DFT results

Compound  Space group  Theory  Result  measured
Fe$_{2}$AcLaO$_{6}$  R$\bar{3}$, no. 148  r2SCAN+rVV10  density 7.78 g/cm³; energy above competing phases 2 meV/atom; cohesive energy 6.35 eV/atom  -
Co$_{2}$Mn$_{2}$Na$_{3}$P$_{4}$  I4mm, no. 107  DFT (r2SCAN)  density 3.91 g/cm³; energy above competing phases 61 meV/atom; cohesive energy 3.53 eV/atom; states at Fermi level 0.31 per eV per atom  -
Ga$_{3}$Cr$_{5}$  I4/mcm, no. 140  DFT (PBEsol)  density 7.70 g/cm³; states at Fermi level 0.39 per eV per atom  -
GdPt2Ge2  P21/c  DFT (r2SCAN)  density 12.34 g/cm³; cohesive energy 5.58 eV/atom; states at Fermi level 0.35 per eV per atom  -
SrLiAs  P6$_{3}$/mmc, no. 194  DFT (r2SCAN)  density 3.95 g/cm³; cohesive energy 3.29 eV/atom  -
In$_{4}$AuYb  Cmcm, no. 63  DFT (r2SCAN)  density 9.50 g/cm³; energy above competing phases 35 meV/atom; cohesive energy 2.93 eV/atom; states at Fermi level 0.34 per eV per atom  -
Ni$_{5}$Sr  P$\bar{3}$, no. 147  DFT (r2SCAN)  density 5.96 g/cm³; energy above competing phases 63 meV/atom; cohesive energy 4.13 eV/atom; states at Fermi level 0.90 per eV per atom  -
NiRb$_{2}$P$_{2}$  Pnma, no. 62  DFT (r2SCAN)  density 3.39 g/cm³; energy above competing phases 91 meV/atom; cohesive energy 3.06 eV/atom  -
Co$_{3}$MgLa$_{3}$C$_{3}$  Pmmm, no. 47  DFT (r2SCAN)  density 5.70 g/cm³; energy above competing phases 133 meV/atom; cohesive energy 5.13 eV/atom; states at Fermi level 0.52 per eV per atom  -
InPS$_{4}$  I$\bar{4}$, no. 82  DFT (PBE)  density 2.90 g/cm³; energy above competing phases -9 meV/atom; cohesive energy 3.38 eV/atom  density = 3.177 g/cm³ (tetragonal, calculated from X-ray cell)
Zn$_{2}$CaAs$_{2}$  P$\bar{3}$m1, no. 164  DFT (r2SCAN)  density 5.12 g/cm³; cohesive energy 2.96 eV/atom  density = 5.06 g/cm³ (CaAl2Si2 type, X-ray density, X-ray diffraction)
FeVF6  Imma  r2SCAN+U  density 2.63 g/cm³; energy above competing phases 26 meV/atom  -
Be$_{4}$Zr$_{2}$H$_{3}$  P$\bar{6}$m2, no. 187  DFT (PBE)  density 4.45 g/cm³; energy above competing phases 103 meV/atom; cohesive energy 4.09 eV/atom; states at Fermi level 0.24 per eV per atom  -
ScLaTeSe$_{2}$  Pnma, no. 62  DFT (r2SCAN)  density 5.49 g/cm³; energy above competing phases 32 meV/atom; cohesive energy 5.04 eV/atom  -
Ag2Se  P63/mmc  DFT (PBE)  density 1.97 g/cm³; energy above competing phases 150 meV/atom; cohesive energy 2.50 eV/atom  Ag2Se (P212121): cohesive energy = 2.91 eV per atom (heats of formation); Ag2Se (orthorhombic, P212121): density = 8.2 g/cm³